DFT results

* aqueous [Mg(C₂O₄)(OH)(H₂O)₃]⁻ ion, octahedral, singlet, ligand bound by 2 carboxyl O; ligand, in any protonation state: oxalate: B3LYP-D4/C-PCM with 12 explicit outer waters mean bond length from Mg to the ligand's carboxyl O 2.097 Å, mean bond length from Mg to hydroxide 2.023 Å, mean bond length from Mg to water 2.137 Å, number of hydrogen bonds donated to the outer waters 6, number of hydrogen bonds accepted from the outer waters 8